formula  symmetry  system  method  remark  result
Ga4Al2N5P  No. 146  -  hybrid DFT (HSE06)  -  calculated widest gap near the Fermi level 3.035 eV; calculated gap between filled and empty levels 3.035 eV
KLi3Ta4O12  No. 204  substitutional N impurity at the O site (N_O), 1 of 24 replaced  hybrid DFT (HSE06)  doubtful  calculated widest gap near the Fermi level 1.729 eV
In5Ga3Te4Se4  No. 156  substitutional I impurity at the Se site (I_Se) (site 2 of 4), 1 of 12 replaced  HSE06+D3(BJ)  -  calculated widest gap near the Fermi level 0.678 eV; calculated gap between filled and empty levels 0.000 eV
Mg2Al2S2Se3  -  neutral Al-on-Mg antisite in a sheet, 36-atom cell  hybrid DFT (HSE06)  -  calculated widest gap near the Fermi level 2.143 eV; calculated gap between filled and empty levels 0.000 eV
SrCaAl4O8  No. 44  neutral Al interstitial (Al_i), 42-site supercell  DFT (r2SCAN)  -  calculated widest gap near the Fermi level 2.354 eV; calculated gap between filled and empty levels 1.273 eV
Cs2PtCl2Br2  Pmm2  Te substituting for Br, 1 in 8  hybrid DFT (HSE06)  -  calculated widest gap near the Fermi level 1.236 eV; calculated gap between filled and empty levels 1.125 eV; net spin moment of the cell 1 μB; largest spin moment on one atom 0.363 μB
ordered Rb0.4Na0.6Br  No. 12  -  hybrid DFT (HSE06)  -  calculated widest gap near the Fermi level 5.150 eV; calculated gap between filled and empty levels 5.150 eV
K2Pb2O3  I213  Ga substituting for Pb, 1 in 8  SCAN  -  calculated widest gap near the Fermi level 0.618 eV; calculated gap between filled and empty levels 0.000 eV